crystal, space group, case, method, remark, result
atomic Cl adsorbed on Al-terminated θ-CuAl2(001) precovered with 5.5 Cu per nm², -, cell cross-section 1.46 nm^2, optB88-vdW//rev-vdW-DF2, the same calculation in rev-vdW-DF2 missed its lab check on clean surfaces; the layer has a lower arrangement that the search missed, adsorption energy (negative if bound) -3.99 eV; change in adsorption energy from the clean surface (positive if weaker) -0.06 eV
"aqueous conversion of [TeF3(OH)] (seesaw, singlet) to [TeF3(OH)(H2O)] (square pyramidal, singlet)", -, balancing H2O in the liquid state, ωB97M-V/SMD//B3LYP-D4 with no outer waters, not checked against measurements, standard Gibbs energy change at 25 °C 4.7 kJ/mol
gas-phase abstraction Mo((CH3)3CN)2Cl2 + CH3 → Mo((CH3)3CN)2Cl + CH3Cl, -, -, ωB97X-D3(BJ), -, "activation entropy at 298 K and 1 bar (from separated reactants, doublet path) -128.3 J/(mol K); zero-point contribution to the activation enthalpy (from separated reactants, doublet path) 11.2 kJ/mol"
"H interstitial near the polar-face interfaces of SiO2 on 4H-SiC, model 3", -, "1.7 Å into the 4H-SiC from interface 1, the Si face, (0001), of 4H-SiC against SiO2, bonded to 1 C at charge +1, bonded to 3 Si at charge -1", TASK, one site in one model; shallow levels aren't counted, stable charge with the Fermi level at the VBM of 4H-SiC 1 e; stable charge with the Fermi level at the CBM of 4H-SiC -1 e
α-cristobalite SiO2(101) surface with 4.9 single silanols/nm², -, "etch step (*O)3Si(SH) + HCl(g) → (*O)3SiCl + H2S(g) (HCl replacing SH), supercell cross-section 1.63 nm²", HSE06-D3(BJ)//r2SCAN+rVV10 with a CCSD(T) cluster correction, not checked against measurements, adsorption energy before reaction (negative if bound) -0.44 eV
bare wurtzite ZnO(10-10), -, "reaction H2 → H* + H* (dissociative adsorption), 1.34 nm² cell", r2SCAN+rVV10, not checked against measurements; a product with both H on O may be much lower, reaction energy (from the separated reactants to the product) -0.42 eV
β-Si3N4(0001) with NH2 and NH coverages of 6.0 and 6.0 nm⁻², -, "band of the antisymmetric N-H stretch of NH2 bonded to Si (one mode per cell) at the reacting site after the step N-H* + Hf(NMe2)4 → N-Hf(NMe2)3* + HNMe2, supercell cross-section 1.5 nm²", r2SCAN+rVV10, such values missed their lab check in r2SCAN+rVV10; the product may have lower forms, harmonic wavenumber 3571 cm-1; anharmonic wavenumber (Morse estimate) 3412 cm-1; harmonic wavenumber with D in place of H 2630 cm-1
isolated Cu adatom on Al(111) under 3% biaxial compressive strain, -, -, r2SCAN+rVV10, -, energy change on exchange with a surface atom -0.409 eV
Co, P63/mmc, "free-standing (0001) nanofilm (thickness 0.79 nm), 4 atomic layers thick, top surface covered by an ordered fluorine overlayer at 9.6 atoms nm⁻²", DFT-PBEsol, -, height of F above the film's highest atom 1.36 Å; shortest distance from adsorbed F to Co 1.97 Å
4H-SiC, -, "N_C-N_i pair, 4H polytype, charge +1, Cs symmetry, local vibrational mode: the 3rd highest of 5, mostly of atoms other than the defect's N and N", DFT-r2SCAN, -, harmonic wavenumber 1034 cm-1; harmonic wavenumber (¹³C in place of ¹²C at a C 1.39 Å from the defect's N) 1003 cm-1
CHOH adsorbed on Al/Cu-terminated η2-CuAl(001) (axes b < c < a), -, -, rev-vdW-DF2, this method missed its lab check, "formation energy (against CH4(g), H2O(g) and H2(g)) 1.39 eV"
monoclinic HfO2, P21/c, "Mg on Hf's site next to interstitial Cu, charge 0, spin 1/2, about C1 symmetry, nucleus: O with 1 Cu at 1.90 Å, 2 Hf at 2.08 to 2.16 Å and 1 Mg at 2.27 Å, 1.9 Å from the atom with the most spin", r2SCAN on HSE06 geometries, in a test radical the isotropic part was over 25% off the all-electron value, isotropic ¹⁷O hyperfine coupling a -38.2 MHz; axial ¹⁷O hyperfine coupling b (A∥ = a + 2b) -18.6 MHz
amorphous TeO2 network, -, "reaction Te-O + NH3 → Te-NH2 + H-O of one molecule with one Te-O bond, at one typical 2.03 Å bond of the attacked TeO4 unit, leaving O shared by 2 Te with a bond angle of 123°, product-state values", r2SCAN+rVV10, a learned potential made the glass; other bonds change too; the attacked bond doesn't fully break; the search may have missed a lower form, Bader charge of the attacked Te 2.37 e; Bader charge of the leaving O -1.20 e; Bader charge of the molecule's N -1.31 e; Bader charge of the transferred H 0.61 e
pristine Ir(111), -, "band of the skeletal bend at N bonded to two C and two Ir (mixed with the antisymmetric Ir-N stretch of N bonded to two C and two Ir; skeletal bend at Ir bonded to 9 Ir and N; the lower in wavenumber of 2 such; one mode per cell) at the reacting site after the step SiMe3* → SiMe2* + Me* (earlier: SiMe3(NMe2) dissociates at its bond to NMe2), supercell cross-section 1.0 nm²", DFT-PBEsol, such values missed their lab check in r2SCAN+rVV10; the product may have lower forms, harmonic wavenumber 423 cm-1
zinc-blende SiGe, F-43m, "S_Si center, an ordered alloy, charge +1, spin 1/2, about Td symmetry, nucleus: Ge with 4 Si at 2.40 Å, 7.75 Å from the atom with the most spin, mean of 12 alike", r2SCAN on HSE06 geometries, the isotropic part lacks core polarization, isotropic ⁷³Ge hyperfine coupling a -2.04 MHz; axial ⁷³Ge hyperfine coupling b (A∥ = a + 2b) -0.11 MHz
isolated Pt adatom on Cu(100) under 3% biaxial compressive strain, -, -, transition-state theory on PBEsol with r2SCAN+rVV10's prefactor, not checked against measurements, rate per path of hopping in the easiest direction (25 °C) 0.0010 s⁻¹; rate per path of hopping in the easiest direction (100 °C) 1.3 s⁻¹; rate per path of hopping in the easiest direction (250 °C) 4300 s⁻¹; rate per path of hopping in the easiest direction (400 °C) 380000 s⁻¹
Ru(0001)-(2×2) with 0.25 ML of O in hcp sites, -, "C atom (bonded to H, 2 C and Ni; one of 4 alike) of intact adsorbed NiCp2, at a coverage of 0.99/nm²", r2SCAN ΔSCF on r2SCAN+rVV10 geometries, "not checked against measurements; partly dissociated, with a bond stretched by over 18%", "core-level C 1s binding-energy shift (relative to C bonded to 4 H in gaseous CH4, after adding the adsorbate-free surface's work function) -2.04 eV; initial-state part of the C 1s shift (relative to C bonded to 4 H in gaseous CH4, after adding the adsorbate-free surface's work function) 1.96 eV; final-state (screening) part of the C 1s shift (relative to C bonded to 4 H in gaseous CH4, after adding the adsorbate-free surface's work function) -4.00 eV"
hydroxylated α-Al2O3 (0001) facet with bridge-bonded OH at a surface concentration of 15.3/nm², -, "O atom (in C3NiO3; bonded to C; one of 3 alike) of the adsorbed product of the step Ni(CO)4 → Ni(CO)3* + CO, at a coverage of 0.73/nm²", r2SCAN+rVV10, the product may have lower forms, bond length O-C 1.15 Å; height above the adsorbate-free surface's top heavy atom 3.0 Å
amorphous oxide with a metal composition of In:Ga:Zn = 1:3:6, -, "Ga atom (with a share of the trapped electrons; neighbours O at 1.89, 1.92 and 1.96 Å; nearest metal Zn at 2.56 Å; 1.62 Å from the defect) at an O vacancy (charge 0; the missing O was bonded to 1 Ga and 2 Zn; nearest metals Zn at 1.3 Å, Ga at 1.6 Å, Ga at 2.8 Å, Zn at 2.9 Å and Zn at 3.4 Å)", DFT-r2SCAN, such values missed their lab check; a learned potential made the glass, quadrupole coupling C_Q of ⁷¹Ga -24.8 MHz; field-gradient asymmetry η 0.28
amorphous oxide with a metal composition of In:Ga:Zn = 2:3:1, -, "O atom (bonded to 1 In, 2 Ga and 1 Zn at 1.88 to 2.13 Å), no defects, quench #5", r2SCAN with semicore states, such values missed their lab check; a learned potential made the glass, quadrupole coupling C_Q of ¹⁷O -2.17 MHz
"freestanding HfO2 membrane with (101) faces and 6 cation layers, derived from the tetragonal P42/nmc polymorph", -, "indexed on a 3.6 × 3.6 × 5.2 Å cell, with 2 H2O taken up on each face, doped with 2 Gd for Hf and 1 O vacancy per 45 Å² cell, dopants in the second cation layer at the face with the lower vacuum level before doping", PBEsol on r2SCAN+rVV10 geometries, not checked against measurements; sensitive to the arrangement of H, change on doping in the vacuum-level step (face with the higher vacuum level before doping minus face with the lower vacuum level before doping) 1.10 eV
ZB GaAs, -, "C_As-Ga_As pair, charge 0, spin 1/2, about Cs symmetry, nucleus: C with 4 Ga at 1.98 to 2.07 Å, part of the defect, 4.34 Å from the atom with the most spin", r2SCAN on HSE06 geometries, probably depends on the cell's size; in a test radical the isotropic part was over 25% off the all-electron value, isotropic ¹³C hyperfine coupling a -1.02 MHz; axial ¹³C hyperfine coupling b (A∥ = a + 2b) 0.23 MHz
surface reaction TiF4(ads) + SiH3(ads) → TiF3(ads) + SiH3F(ads) on Si/Ti-terminated Ti5Si3(0001), -, -, RPBE//rev-vdW-DF2, "the program warned about an electronic state; only an estimate, as no saddle converged", activation barrier from the separately adsorbed reactants 0.64 eV
pristine RuAl(110), -, "ordered monolayer of the thiol C8H18S (R-SH → RS* + ½ H2, R = octyl), 5.32 × 10¹⁴ molecules/cm², 2 per cell", optB88-vdW on rev-vdW-DF2 geometries, not checked against measurements; r2SCAN+rVV10's magnetism here may be an artefact, "reaction energy per molecule (from the uncoated surface and the gas, negative if favourable) -2.77 eV"
rutile SnO2, P42/mnm, La_Sn center, DD-RSH-CAM, less sure for a partly filled d or f shell; the carriers may be the host's own; a charge may not be stable; the host's gap may be too wide; this method missed its lab check, transition level above valence band (+1/0) 1.53 eV; transition level below conduction band (+1/0) 2.61 eV
2H-WS2 (P63/mmc) with a substitutional I_S density of 3.7×10²⁰ cm⁻³ (1% of the S sublattice), -, "bulk layered material, ordered neutral dopants, lattice constants fixed at pristine r2SCAN+rVV10 values, SOC neglected", TASK on r2SCAN+rVV10 geometries, not checked against measurements; its carriers are neither clearly free nor bound, energy of the conduction valley at 0.25 of the way from K to H relative to the band edge (undoped host) 0.022 eV
wurtzite GaN, P63mc, "Zn_Ga-F_i pair, charge 0, C1 symmetry, local vibrational mode: the 2nd highest of 2, mainly a stretch of Zn-F, in a phonon gap", PBEsol at r2SCAN's lattice, "its lab check passed, but had no case like this; the structure may be metastable in r2SCAN", "harmonic wavenumber (72-site cell, one k-point) 389 cm-1"
ZrHfO4, Pc, "C_O-Si_Hf pair, polar orthorhombic phase, Hf and Zr in alternate (001) planes, charge -1, spin 1/2, on the O site with 2 Hf and 2 Zr at a mean 2.19 Å, about C1 symmetry, nucleus: O with 2 Zr at 2.12 to 2.26 Å and 2 Hf at 2.15 to 2.29 Å, 2.79 Å from the atom with the most spin", DD-PBE0 on HSE06 geometries, this charge is never the stable one, isotropic ¹⁷O hyperfine coupling a -8.95 MHz; axial ¹⁷O hyperfine coupling b (A∥ = a + 2b) -3.93 MHz; quadrupole coupling eQVzz/h of ¹⁷O -1.04 MHz; net spin on the atom (in its Voronoi cell) 0.029 electrons
Zn interstitial in a-MgSiO3, -, "εF = Eg/2, referenced to the VBM", PBEsol on r2SCAN geometries, not checked against measurements; a learned potential made the glass, most stable charge state 2 e
gas-phase conversion of MoHCl3 to MoH2Cl2 via protonolysis by H2 with release of HCl, -, -, transition-state theory with Eckart tunneling on ωB97M-V//ωB97X-D3(BJ), this method missed its lab check on rates, "log10 of the rate constant in cm³ molecule⁻¹ s⁻¹ (100 °C, high-pressure limit) -30.0; log10 of the rate constant in cm³ molecule⁻¹ s⁻¹ (200 °C, high-pressure limit) -26.1; log10 of the rate constant in cm³ molecule⁻¹ s⁻¹ (300 °C, high-pressure limit) -23.5; log10 of the rate constant in cm³ molecule⁻¹ s⁻¹ (400 °C, high-pressure limit) -21.7"
amorphous In-Ga-Zn oxide (In:Ga:Zn = 1:4:1), -, "Ga atom (bonded to 4 O; 3.99 Å from the defect) at an O vacancy (charge 0; the missing O was bonded to 1 In, 1 Ga and 1 Zn; nearest metals Ga at 1.5 Å, In at 1.6 Å, Zn at 2.2 Å, Ga at 3.3 Å and Ga at 3.6 Å)", LAK on r2SCAN geometries, such values missed their lab check; a learned potential made the glass, quadrupole coupling C_Q of ⁷¹Ga -14.7 MHz
"TiN/Al0.67Sc0.33N/TiN stack in short circuit ((0001)-oriented wurtzite film, Ti-terminated (111) electrodes)", -, "d = 8 cation planes, chain-ordered alloy, rock-salt TiN strained to the film, ideal abrupt interfaces, one domain, Mo for the metal of the first electrode plane at the top interface, polarized toward the top interface", LDA on r2SCAN+rVV10 geometries, not checked against measurements; the electrode is strained by up to 5.6%, shift of the top interface's electron barrier from the unmodified interface's -0.10 eV